compound	symmetry	case	functional	remark	result	measured
rhombohedral La4Co3AlO12	R-3c, #167	-	r2SCAN+U	-	formation energy -2.84 eV/atom	-
trigonal CaLa3Al6Th2O18	P321, #150	-	r2SCAN+U	-	theoretical band gap 0.00 eV	-
trigonal PdCu2Be3	P-3m1, #164	-	DFT-r2SCAN	-	shear modulus 64 GPa; Young's modulus 170 GPa	-
orthorhombic Co8(TeO4)(SO4)7	Cmm2, #35	-	DFT-HSE06	the magnetic order is undecided	magnetic moment 0.00 μB/atom	-
tetragonal RuZn	P4/nmm, #129	-	DFT (LDA)	-	volume 13.0 Å³/atom	-
rhombohedral MnScHf3N5	R3m, #160	-	DFT-r2SCAN	-	bulk modulus 228 GPa	-
tetragonal Zr2TiO6	P42/mnm, #136	-	DFT-HSE06	-	formation energy -3.40 eV/atom	-
trigonal Mg10(CN2)9BrCl	P-3m1, #164	-	r2SCAN+rVV10	-	density 2.61 g/cm³; energy above competing phases 22 meV/atom; cohesive energy 5.39 eV/atom	-
Ge-III	-	(102) slab	DFT-r2SCAN	may be polar	surface energy 0.90 J/m2	Ge (Fd-3m): surface energy 1.06 J/m² ({111} implied)
Na2Sr2CaSnO6	Fddd	-	DFT-r2SCAN	-	magnetic moment 0.00 μB/atom	-
cubic Sr3CaO4	Pm-3m, #221	-	r2SCAN (on a learned potential's structures, which DFT didn't relax again where its forces were small, with any size correction from that potential's own relaxations)	-	migration barrier for interstitial Cu along the easiest path 0.7 eV	-
monoclinic NaBaLaWO6	P21, #4	neutral O vacancy defect, in the oxygen-rich limit	r2SCAN+U	-	formation energy 5.69 eV	-
La3ScO6	P21/c	-	DFT-HSE06	-	magnetic moment 0.00 μB/atom	-
orthorhombic Mn3ZnB4	Pmmm, #47	-	DFT-r2SCAN	-	shear modulus 132 GPa; Young's modulus 310 GPa	-
tetragonal K2HgO2	I4/mmm, #139	-	DFT-HSE06	-	theoretical least direct gap 3.71 eV; theoretical band gap with spin-orbit coupling 3.35 eV	-
trigonal In3SnTe3I2	P3m1, #156	-	r2SCAN+rVV10	-	density 5.43 g/cm³; energy above competing phases 7 meV/atom; cohesive energy 2.89 eV/atom	-